According to r²SCAN+D3(BJ), L21 CuAuZn₂ (remark: doubtful: it includes the strain energy of another functional's geometry) has an energy of mixing from CuZn and AuZn in the Pm-3m structure of 10.26 meV/atom.